Sn$_{2}$Ge$_{2}$SeTe$_{3}$ in Cm, +1.5% uniaxial strain along [001], other dimensions held by GLLB-SC -> conduction-band effective mass 0.19 m_e
Sn9Ge3O16 in C222 by DFT (PBEsol) (remark: doubtful) -> conduction-band effective mass 0.45 m_e
HfTi2SiO8 in Pm, +3% uniaxial strain along [010] by DFT (r2SCAN) -> conduction-band effective mass 1.36 m_e
TaNb2AsO10 in Pm by DFT (PBE) -> conduction-band effective mass 1.25 m_e
ScGa3O6 in Cm, +3% biaxial strain in the (001) plane, other dimensions held by DFT (PBEsol) -> conduction-band effective mass 0.29 m_e
moganite (silicon dioxide), +2% uniaxial strain along [001] by DFT (PBEsol) -> conduction-band effective mass 0.51 m_e; vs expt.: SiO2 (amorphous): electron mass = 0.5 m_e (film, tunnelling effective mass, thermally grown thin oxide, Fowler-Nordheim tunnelling)
Cd3MgTe2Se2 in Pm by DFT (PBEsol) -> conduction-band effective mass 0.07 m_e
Li$_{4}$ZrTiSi$_{2}$O$_{10}$ in P4mm, +2.4% biaxial strain in the (001) plane, other dimensions held by PW91+U -> conduction-band effective mass 2.18 m_e
Mg$_{2}$GeSnN$_{4}$ in Pc, +2% biaxial strain in the (001) plane by DFT (PBEsol) -> conduction-band effective mass 0.18 m_e
Ge$_{8}$SSe$_{7}$ in Cm, +1.6% biaxial strain in the (001) plane by optB88-vdW -> conduction-band effective mass 0.27 m_e
Na$_{2}$Nb$_{2}$O$_{3}$S$_{3}$ in R3 by DFT (PBE) -> conduction-band effective mass 0.95 m_e
TlCu$_{2}$Br$_{3}$ (thallium copper bromide) in Cmcm by DFT (PBEsol) (remark: doubtful) -> conduction-band effective mass 0.28 m_e